{"formula": "In4Pd4Sr3", "sg": "Immm", "case": "(121) surface", "xc": "r2SCAN", "remark": "on (121), S next to Sr, H to Pd", "E_ads(dissociated H2S, adjacent fragments, r2SCAN) [eV]": -1.47}
{"formula": "Fe5Ni7", "sg": "C2/m", "case": "(312) surface", "xc": "r2SCAN", "remark": "on (312), next to Fe and Ni", "E_ads(dissociated H2S, adjacent fragments, r2SCAN) [eV]": -2.05}
{"formula": "Ni6TiW", "sg": "P-6m2", "case": "(0001) surface", "xc": "r2SCAN", "remark": "on the WNi3 side of (0001), next to Ni and W", "E_ads(dissociated H2S, adjacent fragments, r2SCAN) [eV]": -2.02}
{"formula": "AgPd3", "sg": "I4/mmm", "case": "(114) surface", "xc": "r2SCAN", "remark": "on (114), S next to Pd, H to Ag and Pd", "E_ads(dissociated H2S, adjacent fragments, r2SCAN) [eV]": -1.42}